Calculated properties

rev-vdW-DF2 gives Bi substituting for Sn (next to 6 S) in SnSSe [P3m1] (1 in 8) a substitution energy of 0.99 eV.
DFT (PBEsol) gives an In$_{Ta}$ center in trigonal TaMoS$_3$Te [P3m1] (1 in 4) (remark: doubtful: it includes the strain energy of another functional's geometry) a substitution energy of 3.95 eV.
PET-OMAD-S (machine-learned potential) gives a Ge$_{Sb}$ center in hexagonal La$_5$Sb$_3$ [P6$_3$/mcm] (1 in 12) a substitution energy of 0.70 eV.
DFT (r2SCAN) gives a P$_{Ge}$ center (site 3 of 7) in rhombohedral Ge$_7$Si [R3m] (1 in 28) (remark: doubtful) a substitution energy of 0.55 eV.
DFT (r2SCAN) gives an Al$_{Ge}$ center in monoclinic Cd$_2$Zn$_2$SiGeS$_8$ [C2/m] (1 in 4) (remark: doubtful: it includes the strain energy of another functional's geometry) a substitution energy of -1.97 eV.
rev-vdW-DF2 gives a Ge$_{As}$ center in lautite (CuAsS) (1 in 8) (remark: doubtful: it includes the strain energy of another functional's geometry) a substitution energy of -0.35 eV.
PET-OMat-S (machine-learned potential) predicts that a La$_{Ba}$ center in orthorhombic BaH$_2$ (1 in 8) has a substitution energy of 0.14 eV.
DFT (r2SCAN) predicts that As substituting for Se in Mg2SSe [P-4m2] (1 in 8) has a substitution energy of 3.26 eV.
DFT (LDA) predicts that a Ti$_{Ga}$ center in rhombohedral In$_3$GaO$_6$ [R3] (1 in 4) (remark: doubtful: it includes the strain energy of another functional's geometry) has a substitution energy of -3.05 eV.
rSCAN predicts that a Sb$_{P}$ center in antifluorite Ir$_2$P (1 in 8) (remark: doubtful: it includes the strain energy of another functional's geometry) has a substitution energy of 2.32 eV.
MACE-MPA-0+D3(BJ) (machine-learned potential) gives Cd substituting for In (site 2 of 5) in In5AlP6 [Pm] (1 in 10) a substitution energy of 0.37 eV.
PET-OMat-S (machine-learned potential) gives a Zn$_{Mg}$ center in trigonal Mg$_2$VBr$_6$ [P$\bar{3}$1m] (1 in 6) a substitution energy of 2.06 eV.
DFT (LDA) gives a Sb$_{Si}$ center (next to 4 Co and 6 Ni) in orthorhombic CoNi$_3$Si$_2$ [Pmc2$_1$] (1 in 8) (remark: doubtful: it includes the strain energy of another functional's geometry) a substitution energy of 2.45 eV.
MACE-MPA-0 (machine-learned potential) predicts that an In$_{Pt}$ center (site 2 of 3) in trigonal Pt$_3$SSe$_5$ [P3m1] (1 in 12) (remark: doubtful: it includes the strain energy of another functional's geometry) has a substitution energy of 0.05 eV.
DFT (PBEsol) predicts that a Bi$_{Si}$ center (next to 1 Si and 3 Sn) in trigonal Si$_3$CSn$_2$ [P3m1] (1 in 12) has a substitution energy of 1.00 eV.
MACE-MPA-0 (machine-learned potential) gives Al substituting for Si (next to 4 Pd and 2 Pt) in PtPdSi2 [P4mm] (1 in 16) a substitution energy of -0.63 eV.
PBE+D3 gives a Te$_{As}$ center in orthorhombic Al$_4$P$_3$As [Amm2] (under -1.2% of biaxial strain in the (001) plane, 1 in 4) a substitution energy of 1.20 eV.
vdW-DF-C09 predicts that Bi substituting for W (site 1 of 2) in NbW2MoS8 [P3m1] (1 in 6) (remark: doubtful: it includes the strain energy of another functional's geometry) has a substitution energy of 5.55 eV.
PET-OMat-S (machine-learned potential) predicts that a Ge$_{In}$ center in delafossite CuInO$_2$ [R$\bar{3}$m] (1 in 7) has a substitution energy of 0.85 eV.
DFT (r2SCAN) predicts that an Au$_{Ag}$ center (site 1 of 5) in monoclinic Ag$_5$CuSn$_2$ [Pm] (1 in 20) (remark: doubtful: it includes the strain energy of another functional's geometry) has a substitution energy of -0.17 eV.
r²SCAN+rVV10 predicts that B substituting for Ge in Si4GeC3 [P-43m] (1 in 4) (remark: doubtful: it includes the strain energy of another functional's geometry) has a substitution energy of -2.16 eV.
DFT (PBEsol) gives Ge substituting for Ga (site 1 of 3) in Ga3Al2As5 [Cm] (1 in 9) (remark: doubtful) a substitution energy of 1.18 eV.
PET-MAD-S 1.6 (machine-learned potential) gives I substituting for Se (site 4 of 4) in Hf2ZrSe4Te2 [P3m1] (1 in 16) (remark: doubtful: it includes the strain energy of another functional's geometry) a substitution energy of 0.54 eV.
DFT (r2SCAN) predicts that a Ca$_{Sr}$ center (next to 5 P and 1 Sn) in orthorhombic Sr$_4$Sn$_2$BiSbP$_4$ [Fmm2] (1 in 8) has a substitution energy of 0.18 eV.
PBE+D3(BJ) gives mercury substituting for aluminum (HgAl) (site 1 of 4) in ordered AlTe0.25Se0.25S0.5 [P3m1] (1 in 16) a substitution energy of 1.50 eV.
AM05 gives a Ga$_{Si}$ center in tetragonal MoGeSi [I4mm] (1 in 9) (remark: doubtful: it includes the strain energy of another functional's geometry) a substitution energy of 0.56 eV.
DFT (LDA) gives an As$_{Se}$ center in tetragonal Cd$_2$SeTe [P$\bar{4}$m2] (1 in 8) (remark: doubtful: it includes the strain energy of another functional's geometry) a substitution energy of 1.67 eV.
DFT (PBEsol) gives a Bi$_{Zr}$ center in trigonal HfZr$_2$Se$_6$ [P$\bar{3}$m1] (1 in 8) (remark: doubtful: it includes the strain energy of another functional's geometry) a substitution energy of 4.33 eV.
DFT (r2SCAN) predicts that Cl substituting for Br in SrHBr [P4/nmm] (1 in 16) has a substitution energy of -0.39 eV.
MACE-MPA-0 (machine-learned potential) gives a Cd$_{In}$ center in monoclinic In$_2$Al$_3$P$_4$As [Cm] (1 in 6) a substitution energy of 0.43 eV.
PET-MAD-S 1.6 (machine-learned potential) predicts that a Ca$_{Sc}$ center in tetragonal YSc$_2$InN$_4$ [I4/mmm] (1 in 8) has a substitution energy of 2.24 eV.
DFT (PBEsol) gives a Cl$_{Se}$ center (next to 2 Sn and 1 Ti) in monoclinic TiSn$_3$S$_6$Se$_2$ [Cm] (1 in 4) a substitution energy of -1.26 eV.